With hybrid DFT (HSE06), we obtain for tetragonal Al2MnSi [No. 139] (remark: doubtful) a formation energy from the elements of 0.00 eV per atom.
Calculations on orthorhombic N2TaZr [No. 51] (cell parameters taken from TaNbN2) with DFT (PBEsol) yield a DOS near E_F (about ±0.2 eV) of 0.333 states/eV per atom.
Calculations on tetragonal GeSi [No. 119] with DFT (r2SCAN) yield a density ρ of 4.946 g/cm3, an average nearest-neighbour interatomic distance of 2.561 Å, a lattice parameter a of 4.929 Å, a unit-cell edge length c of 2.783 Å and an average nearest-neighbor distance at the 6-coordinate Ge site of 2.635 Å.
Calculations on rhombohedral In4NPSb2 [No. 160] ((0001) plane strained biaxially by -3%) with DFT (PBEsol) yield a calculated band gap of 0.00 eV.
Calculations on hexagonal GaMnNi [No. 194] with HISS yield a calculated band gap of 0.00 eV.
With WC, we obtain for tetragonal Co5Pt4Ti [No. 123] a DOS near E_F (about ±0.2 eV) of 1.458 states/eV per atom, a spin polarisation near the Fermi level of -70.91 % and a maximum site-projected spin moment of 1.893 Bohr magnetons.
With PET-OMAD-S (machine-learned potential), we obtain for V3Co7 [C2/m] (+1% biaxial strain in the (100) plane, other dimensions held) a ΔE vs. the undeformed cell of 3.771 meV atom⁻¹ and an average in-plane normal stress (+ tensile, − compressive) of 5.627 GPa.
With DFT (PBEsol), we obtain for tetragonal AlInPt6 [No. 139] a DOS near E_F (about ±0.4 eV) of 0.627 states/eV per atom.
With BEEF-vdW, we obtain for orthorhombic MoNb2TaW12 [No. 69] (pressure: 12 GPa) a calculated band gap of 0.00 eV.
With vdW-DF2, we obtain for chalcopyrite As2CdSi [No. 122] ((100) plane strained biaxially by -2.25%) an electron band mass of 0.05 m₀.
With HSE06+D3(BJ), we obtain for cubic S2Ta [No. 205] a DOS near E_F (about ±0.4 eV) of 0.583 states/eV per atom and a ΔE (vs. P42/mnm phase) of 265.5 meV atom⁻¹.
With SOGGA, we obtain for tetragonal HfPt2 [No. 139] a mean atomic volume of 16.6 Å3/atom.
Calculations on tetragonal La3N3P2Zn2 [No. 139] with DFT (PBEsol) yield a formation energy from the elements of -0.91 eV per atom.
With DFT (r2SCAN), we obtain for rhombohedral GeInP [No. 160] an average nearest-neighbour interatomic distance of 2.647 Å, a lattice parameter a of 3.616 Å and a unit-cell edge length c of 18.38 Å.
Calculations on La5As4P [I4/mmm] with SCAN+rVV10 yield a mean atomic volume of 29.1 Å3/atom.
Calculations on monoclinic Ga4S3Se [No. 8] with PET-MAD-S 1.6+D3(BJ) (machine-learned potential) yield a K_0 of 38 GPa.
With DFT (r2SCAN), we obtain for Ba2InO3F [P4/nmm] an orientationally averaged effective hole mass (harmonic average) of 0.857 m₀.
With PET-OMat-S (machine-learned potential), we obtain for rhombohedral Al2As2Ca [No. 166] a formation energy from the elements of -0.67 eV per atom.
Calculations on tetragonal CuMnSb2Y [No. 119] with SevenNet-0 (machine-learned potential) (remark: not the ground state) yield a K_0 of 63 GPa.
Calculations on trigonal AsGa6NP4 [No. 156] with GFN1-xTB (tight binding) yield a mean atomic volume of 21.2 Å3/atom.
Calculations on Ta2Au [C2/m] with PET-OMat-S (machine-learned potential) yield an isotropic shear modulus μ (Hill approximation) of 48.07 GPa, a Young's modulus E in the Hill approximation of 132.0 GPa, a Poisson's ratio from the Hill-averaged bulk and shear moduli of 0.373, a polycrystalline longitudinal sound velocity of 3.720 km/s, a transverse acoustic velocity v_T in polycrystalline form of 1.673 km/s and a θ_D from elastic constants of 214.3 K.
With SevenNet-0 (machine-learned potential), we obtain for hexagonal K2NaP [No. 194] a C44 of 10.45 GPa, a Poisson's ratio from the Hill-averaged bulk and shear moduli of 0.309, a polycrystalline longitudinal sound velocity of 4.110 km/s, a transverse acoustic velocity v_T in polycrystalline form of 2.160 km/s and a θ_D from elastic constants of 228.3 K.
With DFT (PBEsol), we obtain for hexagonal AuY8 [No. 189] a density ρ of 5.772 g/cm3, an average nearest-neighbour interatomic distance of 3.170 Å, a lattice parameter a of 9.132 Å, a unit-cell edge length c of 3.618 Å and an average nearest-neighbor distance at the 6-coordinate Au site of 2.937 Å.
Calculations on tetragonal As3PbPd4Sr2 [No. 115] with PET-MAD-S 1.6 (machine-learned potential) (remark: without LO-TO splitting) yield a highest phonon wavenumber at q = 0 (without LO–TO splitting) of 218 cm-1.